Simulation summary

At the PBE0-D3(BJ) level, gaseous [Cd(OtBu)2]2 shows a d_min(Cd-O), central atom to ligand of 2.000 Å, a maximum Cd-O distance between the central atom and its ligands of 2.210 Å, a q(Cd) of the central atom, IAO of 1.43 e, an atoms-in-molecules (AIM) charge of the central Cd atom of 1.23 e and an interatomic distance between the two central atoms of 3.306 Å.